First-principles data

At the r²SCAN+U level, tetragonal Cu3ZnBeO5 (space group P42mc, #105) shows a maximal altermagnetic spin-splitting energy of 0.88 eV, an average altermagnetic spin splitting of 0.303 eV and an energy of the lowest non-altermagnetic order relative to the lowest altermagnetic order of 0.6 meV per magnetic atom.
According to r²SCAN+U, orthorhombic CuAlO(AsO4) (space group Pnma, #62) has a maximal altermagnetic spin-splitting energy of 0.09 eV, an average altermagnetic spin splitting of 0.012 eV and an energy of the lowest non-altermagnetic order relative to the lowest altermagnetic order of 0.5 meV per magnetic atom.
At the r2SCAN meta-GGA level, TbRuO4 (space group P21/c) shows a maximal altermagnetic spin-splitting energy of 0.16 eV, an average altermagnetic spin splitting of 0.037 eV and an energy of the lowest non-altermagnetic order relative to the lowest altermagnetic order of -1.5 meV per magnetic atom.
According to r2SCAN meta-GGA, tetragonal TiRuO4 (space group I41/a, #88) has a maximal altermagnetic spin-splitting energy of 0.47 eV, an average altermagnetic spin splitting of 0.104 eV and an energy of the lowest non-altermagnetic order relative to the lowest altermagnetic order of 10.4 meV per magnetic atom.
According to r²SCAN+U, orthorhombic PbCuO2 (space group Imma, #74) has a maximal altermagnetic spin-splitting energy of 0.31 eV, an average altermagnetic spin splitting of 0.054 eV and an energy of the lowest non-altermagnetic order relative to the lowest altermagnetic order of 9.5 meV per magnetic atom.
At the r²SCAN+U level, monoclinic Co2O(AsO4) (space group C2/c, #15) shows a maximal altermagnetic spin-splitting energy of 0.32 eV, an average altermagnetic spin splitting of 0.066 eV and an energy of the lowest non-altermagnetic order relative to the lowest altermagnetic order of 17.1 meV per magnetic atom.
At the r²SCAN+U level, hexagonal FeF3 (space group P6322, #182) shows a maximal altermagnetic spin-splitting energy of 0.29 eV, an average altermagnetic spin splitting of 0.034 eV and an energy of the lowest non-altermagnetic order relative to the lowest altermagnetic order of 37.2 meV per magnetic atom.
At the r²SCAN+U level, AgCoF5 (space group C2/c) shows a maximal altermagnetic spin-splitting energy of 0.11 eV, an average altermagnetic spin splitting of 0.020 eV and an energy of the lowest non-altermagnetic order relative to the lowest altermagnetic order of 12.8 meV per magnetic atom.
According to r²SCAN+U, LiNi2O(PO4) (space group Cc) has a maximal altermagnetic spin-splitting energy of 0.44 eV, an average altermagnetic spin splitting of 0.081 eV and an energy of the lowest non-altermagnetic order relative to the lowest altermagnetic order of 0.1 meV per magnetic atom.
At the r2SCAN meta-GGA level, orthorhombic FeInO3 (space group Pna21, #33) shows a maximal altermagnetic spin-splitting energy of 0.06 eV, an average altermagnetic spin splitting of 0.008 eV and an energy of the lowest non-altermagnetic order relative to the lowest altermagnetic order of 2.8 meV per magnetic atom.
At the r2SCAN meta-GGA level, monoclinic BiNiO2F (space group Cc, #9) shows a maximal altermagnetic spin-splitting energy of 0.37 eV, an average altermagnetic spin splitting of 0.050 eV and an energy of the lowest non-altermagnetic order relative to the lowest altermagnetic order of 20.2 meV per magnetic atom.
At the r²SCAN+U level, tetragonal Y2Cu2O5 (space group I41/amd, #141) shows a maximal altermagnetic spin-splitting energy of 0.32 eV, an average altermagnetic spin splitting of 0.069 eV and an energy of the lowest non-altermagnetic order relative to the lowest altermagnetic order of 8.7 meV per magnetic atom.
At the r²SCAN+U level, tetragonal HgMnF4 (space group I41md, #109) shows a maximal altermagnetic spin-splitting energy of 0.25 eV, an average altermagnetic spin splitting of 0.054 eV and an energy of the lowest non-altermagnetic order relative to the lowest altermagnetic order of 2.0 meV per magnetic atom.
According to r2SCAN meta-GGA, tetragonal Ba4Mn2Hf2O11 (space group P42/mmc, #131) has a maximal altermagnetic spin-splitting energy of 0.84 eV, an average altermagnetic spin splitting of 0.325 eV and an energy of the lowest non-altermagnetic order relative to the lowest altermagnetic order of 7.9 meV per magnetic atom.
At the r2SCAN meta-GGA level, LiRuO3 (space group R3c) shows a maximal altermagnetic spin-splitting energy of 0.29 eV, an average altermagnetic spin splitting of 0.064 eV and an energy of the lowest non-altermagnetic order relative to the lowest altermagnetic order of 58.8 meV per magnetic atom.
According to r²SCAN+U, Mn(NO3)2 (space group Pa-3) has a maximal altermagnetic spin-splitting energy of 0.02 eV, an average altermagnetic spin splitting of 0.006 eV and an energy of the lowest non-altermagnetic order relative to the lowest altermagnetic order of 0.0 meV per magnetic atom.
According to r²SCAN+U, orthorhombic AgFe4F14 (space group Pnnm, #58) has a maximal altermagnetic spin-splitting energy of 0.29 eV, an average altermagnetic spin splitting of 0.107 eV and an energy of the lowest non-altermagnetic order relative to the lowest altermagnetic order of 7.9 meV per magnetic atom.
At the r2SCAN meta-GGA level, rhombohedral Ba3Gd4O9 (space group R32, #155) shows a maximal altermagnetic spin-splitting energy of 0.09 eV, an average altermagnetic spin splitting of 0.014 eV and an energy of the lowest non-altermagnetic order relative to the lowest altermagnetic order of 0.2 meV per magnetic atom.
According to r2SCAN meta-GGA, calcite-type CoCO3 has a maximal altermagnetic spin-splitting energy of 0.13 eV and an energy of the lowest non-altermagnetic order relative to the lowest altermagnetic order of 4.5 meV per magnetic atom.
According to r2SCAN meta-GGA, α-MnO2 has a maximal altermagnetic spin-splitting energy of 0.37 eV and an average altermagnetic spin splitting of 0.064 eV.
At the r²SCAN+U level, tetragonal Ge2MoO6 (space group I41md, #109) shows a maximal altermagnetic spin-splitting energy of 0.16 eV, an average altermagnetic spin splitting of 0.030 eV and an energy of the lowest non-altermagnetic order relative to the lowest altermagnetic order of 1.7 meV per magnetic atom.
According to r2SCAN meta-GGA, CuNiMoO5 (space group C2/c) has a maximal altermagnetic spin-splitting energy of 0.24 eV, an average altermagnetic spin splitting of 0.059 eV and an energy of the lowest non-altermagnetic order relative to the lowest altermagnetic order of 5.4 meV per magnetic atom.
At the r²SCAN+U level, Fe2VO4F (space group I41/amd) shows a maximal altermagnetic spin-splitting energy of 0.39 eV, an average altermagnetic spin splitting of 0.108 eV and an energy of the lowest non-altermagnetic order relative to the lowest altermagnetic order of 7.7 meV per magnetic atom.
According to r²SCAN+U, La2Ti2O3Te2 (space group I4/mmm) has a maximal altermagnetic spin-splitting energy of 0.96 eV, an average altermagnetic spin splitting of 0.387 eV and an energy of the lowest non-altermagnetic order relative to the lowest altermagnetic order of 0.0 meV per magnetic atom.
According to r²SCAN+U, orthorhombic MnTiO2(OH)2 (space group Fdd2, #43) has a maximal altermagnetic spin-splitting energy of 0.14 eV, an average altermagnetic spin splitting of 0.028 eV and an energy of the lowest non-altermagnetic order relative to the lowest altermagnetic order of 4.4 meV per magnetic atom.
According to r²SCAN+U, tetragonal Fe2O(PO4) (space group P4122, #91) has a maximal altermagnetic spin-splitting energy of 0.62 eV, an average altermagnetic spin splitting of 0.227 eV and an energy of the lowest non-altermagnetic order relative to the lowest altermagnetic order of 13.5 meV per magnetic atom.
According to r²SCAN+U, tetragonal NiUO4 (space group I41md, #109) has a maximal altermagnetic spin-splitting energy of 0.41 eV, an average altermagnetic spin splitting of 0.058 eV and an energy of the lowest non-altermagnetic order relative to the lowest altermagnetic order of 0.3 meV per magnetic atom.
According to r2SCAN meta-GGA, SrCa2LaNiFeNb2O12 (space group Cc) has a maximal altermagnetic spin-splitting energy of 0.28 eV, an average altermagnetic spin splitting of 0.044 eV and an energy of the lowest non-altermagnetic order relative to the lowest altermagnetic order of 9.7 meV per magnetic atom.
According to r2SCAN meta-GGA, monoclinic AgCuF4 (space group P21, #4) has a maximal altermagnetic spin-splitting energy of 0.22 eV, an average altermagnetic spin splitting of 0.041 eV and an energy of the lowest non-altermagnetic order relative to the lowest altermagnetic order of 13.3 meV per magnetic atom.
According to r²SCAN+U, orthorhombic PrFeO3 (space group Pnma, #62) has a maximal altermagnetic spin-splitting energy of 0.06 eV, an average altermagnetic spin splitting of 0.010 eV and an energy of the lowest non-altermagnetic order relative to the lowest altermagnetic order of 32.7 meV per magnetic atom.
According to r²SCAN+U, MgNi2O4 (space group Imma) has a maximal altermagnetic spin-splitting energy of 0.53 eV, an average altermagnetic spin splitting of 0.066 eV and an energy of the lowest non-altermagnetic order relative to the lowest altermagnetic order of 27.3 meV per magnetic atom.
According to r2SCAN meta-GGA, monoclinic Sc2CrMoN4 (space group C2, #5) has a maximal altermagnetic spin-splitting energy of 0.22 eV, an average altermagnetic spin splitting of 0.049 eV and an energy of the lowest non-altermagnetic order relative to the lowest altermagnetic order of 7.9 meV per magnetic atom.